Computed values

Within rev-vdW-DF2, the reaction PH2* → PH* + H* on Mo/Si-terminated tetragonal MoSi2(110) (remark: the saddle is mainly another motion than the bond's breaking) is found to have a stretched P-H bond length in the TS geometry (bond breaking) of 1.44 Å, an imaginary frequency of the transition state (magnitude, rigid slab) of 468 cm^-1, a transition-state net Bader charge of the adsorbate of -0.43 e and a ZPE difference between transition state and initial state of -0.06 eV.